Calculated properties

NiS [Fm-3m] / LDA / total magnetic moment per atom: 0.00 μB per atom
Hf₂Ta₃NbC₆ [Pm, #6], under biaxial strain of -3% in the (001) plane, other dimensions fixed / r2SCAN / average nearest-neighbour interatomic distance: 2.202 Å / minimum first-shell distance around Nb: 2.205 Å / longest Nb bond length in the first coordination shell: 2.213 Å
Ni₂LiAg₃H₄ [Amm2, #38] / PBEsol / average DOS within approximately ±0.2 eV of the Fermi level: 0.255 states/eV per atom
WReO₆ [Pmma, #51], at the lattice parameters of WMoO₆ / PBEsol / average DOS within approximately ±0.4 eV of the Fermi level: 0.137 states/eV per atom
h-TiAl₂, biaxially strained by -0.75% in the (001) plane / LDA / calculated Eg: 0.00 eV
indium phosphide (InP) [P6₃mc, #186], at the lattice parameters of InAs / PET-OMat-S+D3(BJ) (machine-learned potential) / wavenumber of the lowest-lying optical phonon at the Brillouin zone centre (negative if imaginary): 56.90 cm-1
fluorite-type cobalt disilicide, biaxially strained by +2% in the (001) plane / GFN1-xTB (tight binding) (remark: without LO-TO splitting) / ω_max(Γ): 339 cm-1
ZrWGe₂Si₂ [Amm2, #38] / PBE / volume: 15.9 Å^3/atom
Na₈SeS₃ [Pm3̄m, #221] / PET-OMat-S (machine-learned potential) / wavenumber of the lowest-lying optical phonon at the Brillouin zone centre (negative if imaginary): 94.83 cm-1
BaCaSb4 [Pm], -0.8% biaxial strain in the (001) plane / PBE / volume: 32.5 Å^3/atom
Cd4MgTe5 [R3m] / PET-MAD-S 1.6 (machine-learned potential) / K0: 37 GPa
anatase TiO2 [I41/amd], +2% biaxial strain in the (001) plane / r2SCAN / E_strained − E_unstrained: 8.859 meV atom⁻¹ / average in-plane stress (tensile positive): 6.415 GPa
AlB5N6 [P-6m2] / PBE+D3(BJ) (remark: doubtful) / lattice parameter c: 20.22 Å
HfTi₂NbSi₈ [Amm2, #38], biaxially strained by +4.5% in the (001) plane / PBEsol / average DOS within approximately ±0.4 eV of the Fermi level: 0.375 states/eV per atom / E_strained − E_unstrained: 54.28 meV atom⁻¹ / average in-plane stress (tensile positive): 12.27 GPa
BaSrZr₂O₆ [Imm2, #44] / MACE-MPA-0 (machine-learned potential) / wavenumber of the lowest-lying optical phonon at the Brillouin zone centre (negative if imaginary): -35.28 cm-1
Heusler LuCu2In [Fm-3m] / PET-OMat-S (machine-learned potential) / E_f: -0.32 eV atom⁻¹
B2 MgAu [Pm-3m] / PBEsol / K0: 93 GPa
CaMn₃PtO₆ [R3̄c, #167] / PBE+U / E_f: -1.83 eV atom⁻¹
ScIrSi3 [I4mm], +1.5% uniaxial strain along [110] / PBEsol / lattice parameter a: 4.075 Å / lattice parameter c: 9.744 Å / mass density: 6.600 g/cm3 / average nearest-neighbour interatomic distance: 2.434 Å / minimum first-shell distance around Si: 2.279 Å / longest Si bond length in the first coordination shell: 2.504 Å
ZrSnS4, sheet, +2% uniaxial strain in its plane, at right angles to a shortest lattice vector, other dimensions held / HSE06 / valence band maximum below the vacuum level: 7.25 eV
RbBiO₃ [Pm3̄m, #221], -0.8% [110] uniaxial strain / PBEsol / calculated Eg: 0.00 eV
WC-type niobium nitride, biaxially strained by -1% in the (0001) plane / PBEsol (remark: without LO-TO splitting) / ω_max(Γ): 559 cm-1
Li₂Mg₄CoAu [R3̄m, #166] / MACE-MPA-0 (machine-learned potential) / volume: 16.9 Å^3/atom
4H-silicon carbide [P6₃mc, #186], P63mc before relaxation / WC / E_f: -0.26 eV atom⁻¹; vs expt.: formation enthalpy = -66.6 kJ/mol (4H)